Crystal  Space group  Case  expt.  Method  Remark  Result
open-framework Si (Si24)  -  -  band gap 1.3 eV (open-framework Si24, quasidirect)  HSE06  -  computed band gap 1.1 eV
NiVAs2  Pmn21  -  -  r2SCAN  -  density of electronic states g(E) within roughly 0.2 eV on either side of the Fermi level 0.356 states/eV per atom; electron spin polarization in an energy window around EF -58.16 %; largest single-site spin moment (m_max) 1.173 Bohr magnetons
rhodium manganese oxide RhMn3O6  P2_1/c  -  -  PBE+U  -  largest single-site spin moment (m_max) 4.220 Bohr magnetons
ordered MgZr0.5Ti0.5S3  R3  -  -  PET-OMAD-S (machine-learned potential)  -  frequency of the lowest Γ-point optical mode (negative values denote imaginary frequencies) 92.62 cm⁻¹
niobium aluminum nitride Nb2AlN3  C2/m  -  -  PET-MAD-S 1.6 (machine-learned potential)  -  frequency of the lowest Γ-point optical mode (negative values denote imaginary frequencies) -107.4 cm⁻¹
NaAgMnO2  Cccm  -  -  PBE+U  -  lattice parameter a 9.019 Å; b-axis length 9.443 Å; lattice constant c 7.210 Å
silver scandium aluminum oxide Ag2ScAlO4  P-3m1  -  -  PBE  -  static εr 12
Se  P3121  +3% biaxial strain in the (0001) plane  -  PBE+D3(BJ)  -  frequency of the lowest Γ-point optical mode (negative values denote imaginary frequencies) 117.2 cm⁻¹
molybdenum selenide MoSe2  -  2D slab  -  r2SCAN  -  ionization energy 5.6 eV
MoWAl intermetallic  I4mm  -  -  optB88-vdW  -  average volume per atom 16 Å³ per atom
cadmium zirconium oxide CdZrO3  R3c  -  -  PBE  doubtful: it includes the strain energy of another functional's geometry  ΔEf -2.4 eV/atom
rubidium strontium lead bromide Rb2SrPbBr6  P2_1/c  -1.2% strain applied along the [100] axis  -  PBE  -  first-shell Rb bond distance (max.) 4.178 Å; ⟨ε⊥⟩ 0.298 %
AuZn2Ge2  Ccc2  -  -  r2SCAN+D3(BJ)  -  density of electronic states g(E) within roughly 0.2 eV on either side of the Fermi level 0.337 states/eV per atom
Al4P3As  Amm2  -  -  PW91  -  computed band gap 1.4 eV
strontium aluminum lead oxide SrAl2PbO6  P4/mmm  pressurized to 8 GPa  -  PBEsol  -  average volume per atom 10 Å³ per atom
Co  Fm-3m  -  saturation moment per atom 1.7 μB (fcc, approximate value)  PBE+rVV10L  -  magnetic moment 1.6 μ_B/atom
ordered Si0.5Sn0.5  I-4m2  -  -  LDA  -  density of electronic states g(E) within roughly 0.2 eV on either side of the Fermi level 0.416 states/eV per atom; average Fermi velocity 12.16 10⁵ m/s
gallium selenide GaSe  -  2D slab  -  PBE+D3  -  EA 3.9 eV
CO2  Ima2  -  -  PBEsol  -  me* 1.06 m_e
GeNi2SiYb  I4mm  -  -  PBE  without LO-TO splitting  highest optical phonon frequency at Γ 355 cm⁻¹
Mg2SSe  R3m  -  -  PBEsol  -  G_VRH 16.58 GPa; modulus of elasticity (Hill average) 45.02 GPa; elastic tensor component C11 80.85 GPa; elastic tensor component C12 41.20 GPa; elastic tensor component C13 35.81 GPa
ordered Ge0.625Si0.375  P3m1  pressurized to 2 GPa  -  GFN1-xTB (tight binding)  -  frequency of the lowest Γ-point optical mode (negative values denote imaginary frequencies) 43.45 cm⁻¹
barium lead sulfide BaPb2S3  P-3m1  -  -  GW (G₀W₀@PBE)  -  computed band gap 1.8 eV
MnFeNi intermetallic  P3m1  -  -  PET-OMat-S (machine-learned potential)  without LO-TO splitting  highest optical phonon frequency at Γ 265 cm⁻¹
ordered Hf0.5Zr0.5O2  R-3m  -  -  PET-OMat-S (machine-learned potential)  -  average volume per atom 11 Å³ per atom
Ti2MoPtSi4  Pm  -  -  PBEsol  -  computed band gap 0.0 eV
SSeSn  -  2D slab  -  r2SCAN  doubtful  ionization energy 5.8 eV
Ge2NbSi6Ti2Zr  C222  +0.8% biaxial strain parallel to (010)  -  r2SCAN  -  density of electronic states g(E) within roughly 0.4 eV on either side of the Fermi level 0.281 states/eV per atom; strain energy 1.744 meV/atom; average in-plane stress (tensile positive) 2.306 GPa
ordered Ge0.8Si0.2  R-3m  -  -  PET-OMat-S (machine-learned potential)  -  G_VRH 46.55 GPa; modulus of elasticity (Hill average) 111.4 GPa; elastic tensor component C11 130.4 GPa; elastic tensor component C12 30.89 GPa; elastic tensor component C13 22.53 GPa; elastic tensor component C33 137.8 GPa
titanium hafnium molybdenum silicide Ti2HfMoSi4  Pmm2  pressurized to 2 GPa  -  PBE  doubtful  density of electronic states g(E) within roughly 0.2 eV on either side of the Fermi level 0.628 states/eV per atom
calcium copper iron fluoride CaCuFeF6  P-31c  -  -  PBE+U  -  magnetic moment 0.0 μ_B/atom
sodium gold iodide Na3AuI4  R-3m  -  -  r2SCAN+D3(BJ)-ATM  -  reciprocal of the direction-averaged inverse hole effective mass 0.970 m_e